First-principles data

According to GGA-PBEsol, the band of the S-H stretch of SH bonded to Hf (one mode per cell) at the reacting site after the step O-HfBr3* + H2S → O-HfBr2(SH)* + HBr (earlier: HfBr4 binds at O-H and loses Br as HBr) on α-cristobalite SiO2(101) surface with 4.9 single silanol groups per nm² (cell covering 1.6 square nanometres) (remark: not checked against measurements; the product may have lower forms) has an out-of-plane IR intensity per cell of 0.0 km/mol.